DFT results

At the PBEsol level, a neutral missing P atom (v_P) in Al2PAs in R3m (biaxially strained by +1.2% in the (0001) plane ({111} in cubic notation), cell of 28 atoms) shows a calculated max. energy gap near EF of 0.986 eV and a calculated energy gap between occupied and unoccupied states of 0.000 eV.

Measurements on undoped RuP4 (h, triclinic, P-1) find a band gap of 0.64 eV (powder, 400 to 550 K, thermal gap, twice the resistivity activation energy, resistivity vs temperature). At the HSE06 level, a Co-on-Ru substitution (Co_Ru) (site 1 of 2) in beta-ruthenium tetraphosphide in P-1 (1 of 6 replaced) (remark: doubtful) shows a calculated max. energy gap near EF of 1.162 eV.

According to HSE06@PBE, a neutral Zr vacancy (4-fold site) in HfZr3O8 in P-42m (24-atom cell) has a calculated max. energy gap near EF of 3.212 eV, a calculated energy gap between occupied and unoccupied states of 1.548 eV, a total magnetic moment per cell of 4 μ_B and a largest atomic spin magnetic moment of 0.409 μ_B.

At the GFN1-xTB (tight binding) level, a P-on-S substitution (P_S) (site 1 of 3) in W4Se5S3 in Cm (1 of 6 replaced) (remark: doubtful: it relaxed to a cell whose proportions differ from the given one's by over 8%) shows a calculated max. energy gap near EF of 0.458 eV and a calculated energy gap between occupied and unoccupied states of 0.000 eV.

According to PBE, a neutral Si-on-vanadium antisite defect (Si_V) in VCoSi in F-43m (24-atom simulation cell) (remark: doubtful: the moment doesn't fit the electron count, so bands are partly filled on this k-mesh) has a calculated max. energy gap near EF of 0.492 eV and a calculated energy gap between occupied and unoccupied states of 0.000 eV.

At the HSE06 level, a neutral S vacancy in a sheet of WS2 (36-atom cell) shows a calculated max. energy gap near EF of 2.004 eV and a calculated energy gap between occupied and unoccupied states of 2.004 eV.

At the PBEsol level, a neutral native Rb interstitial (Rb_i) in RbMg2AsSe in I-4m2 (25-atom supercell, -1% in-plane biaxial strain, (001)-oriented in the ordered crystal's frame) shows a calculated max. energy gap near EF of 0.493 eV and a calculated energy gap between occupied and unoccupied states of 0.000 eV.

At the PW91 level, ScInGaN3 in P3m1 shows a calculated max. energy gap near EF of 1.567 eV and a calculated energy gap between occupied and unoccupied states of 1.567 eV.